At the ωB97M-V with measured sublimation enthalpies level, the reaction MoH2Cp2(g) + 20 H2O(g) → Mo(s) + 10 CO2(g) + 26 H2(g) (remark: this method missed its lab check) shows a change in enthalpy on reaction, ΔH, at 298 K of 6.81 eV.
At the CCSD(T) with measured sublimation enthalpies level, the reaction Ir(Me-amd)(CO)2(g) + 1/2 H2O2(g) → Ir(s) + CH3NC(CH3)NCH2(g) + 2 CO(g) + H2O(g) (Me-amd: N,N'-dimethylacetamidinate) shows a change in enthalpy on reaction, ΔH, at 298 K of 0.19 eV.
According to ωB97M(2) with measured sublimation enthalpies, the reaction Ru(tmm)(CO)3(g) + 7 N2O(g) → Ru(s) + 3 CO2(g) + 4 CO(g) + 3 H2(g) + 7 N2(g) (tmm: trimethylenemethane) (remark: the same calculation in ωB97M-V missed its lab check) has a change in enthalpy on reaction, ΔH, at 298 K of -18.29 eV.
At the ωB97M(2) with measured sublimation enthalpies and rev-vdW-DF2's formation energy of the solid level, the reaction Ti(N(CH3)2)2Cl2(g) + 5/2 [AlI3]2(g) + 13/2 H2(g) → Al3Ti(s) + 2 AlCl(g) + 2 CH3NCH2(g) + 15 HI(g) (remark: the same calculation in ωB97M-V missed its lab check) shows a change in enthalpy on reaction, ΔH, at 298 K of 21.67 eV.
At the ωB97M(2) with measured sublimation enthalpies and rev-vdW-DF2's formation energy of the solid level, the reaction W(CO)6(g) + 2 SiH4(g) → WSi2(s) + 6 CO(g) + 4 H2(g) (remark: the same calculation in ωB97M-V missed its lab check) shows a change in enthalpy on reaction, ΔH, at 298 K of 2.09 eV.
According to ωB97M-V with measured sublimation enthalpies, the reaction Rh(Me-amd)(CO)2(g) + 5/2 O3(g) → Rh(s) + 2 HCN(g) + 3 CO(g) + 5/2 O2(g) + CH4(g) + 3/2 H2O(g) (Me-amd: N,N'-dimethylacetamidinate) (remark: this method missed its lab check) has a change in enthalpy on reaction, ΔH, at 298 K of -7.78 eV.
At the ωB97M-V with measured sublimation enthalpies and rev-vdW-DF2's formation energy of the solid level, the reaction Co(CH2CHCH2)(CO)3(g) + Si2H6(g) → CoSi2(s) + 1/2 C2H4(g) + C2H2(g) + 3 CO(g) + 7/2 H2(g) (remark: this method missed its lab check) shows a change in enthalpy on reaction, ΔH, at 298 K of 0.23 eV.
According to ωB97M(2) with measured sublimation enthalpies and rev-vdW-DF2's formation energy of the solid, the reaction MoF6(g) + 7 SiH2Cl2(g) → MoSi2(s) + 7/2 SiCl4(g) + 3/2 SiF4(g) + 7 H2(g) (remark: the same calculation in ωB97M-V missed its lab check) has a change in enthalpy on reaction, ΔH, at 298 K of -10.02 eV.